Simulation summary

Q: What does harmonic transition-state theory on rev-vdW-DF2 give for the reaction Rh(cod)(Cp)* → Rh(cyclo[CCHCHCHCH])(cod)* + H* on Rh(211) precovered with 7.9 NH per nm² (1.78 nm² cell, cod: 1,5-cyclooctadiene) (remark: this method missed its lab check on clean surfaces' barriers; may be too fast, as any rise to the separated fragments isn't counted)?
A: The base-10 logarithm of the forward reaction rate constant in s⁻¹ at 200 °C is 3.6, the base-10 logarithm of the forward reaction rate constant in s⁻¹ at 300 °C is 5.2, the base-10 logarithm of the forward reaction rate constant in s⁻¹ at 400 °C is 6.3 and the log10 of the reactive sticking probability at 300 °C, assuming no blocking by the layer is -4.3.